Simulation summary

Task: estimate the r²SCAN+rVV10 result for Au(001) on Mg-ended KMgF3(001) (cubic perovskite structure) (remark: this method failed a lab check: a work of adhesion's change between two substrates).
Answer: work of separation 0.51 J/m², work of adhesion (at most twice the metal's surface energy) 0.51 J/m² and contact angle 129 degrees

Q: What does r²SCAN+rVV10 give for a monoclinic tantalum ditelluride (20-1)/rhombohedral antimony(0001) stack?
A: The work of separation is 0.35 J/m², the shortest distance across is 3.47 Å and the contact potential is 0.71 eV.

Task: estimate the r²SCAN+rVV10 result for C2/m TiO(201) on P63/mmc AuSn(10-10).
Answer: work of separation 1.97 J/m², shortest distance across 2.61 Å and contact potential -1.30 eV

Task: estimate the r²SCAN+rVV10 result for a hexagonal nickel nitride (0001)/hexagonal thallium indium disulfide (0001) stack (remark: this method failed a lab check: work of separation).
Answer: work of separation 0.98 J/m²

Q: What does r²SCAN+rVV10 give for a tetragonal lanthanum oxyfluoride (001)/tetragonal Na4OI2(001) stack?
A: The work of separation is 0.60 J/m², the shortest distance across is 2.17 Å and the interface dipole is 0.58 eV.

Task: estimate the r²SCAN+rVV10 result for osmium(0001) on top of lithium tantalate (10−10) (remark: this method failed a lab check: a work of adhesion's change between two substrates).
Answer: work of separation 1.38 J/m², work of adhesion (at most twice the metal's surface energy) 1.38 J/m² and contact angle 128 degrees

Task: estimate the r²SCAN+rVV10 result for Fm-3m GdSb(100) on P21/m MoTe2(001).
Answer: work of separation 0.42 J/m², shortest distance across 3.25 Å and contact potential -0.63 eV

Q: What does r²SCAN+rVV10 give for a cubic TiPtGe(100)/tetragonal copper cadmium germanium selenide (001) stack?
A: The work of separation is 2.02 J/m², the shortest distance across is 2.50 Å and the interface dipole is -0.10 eV.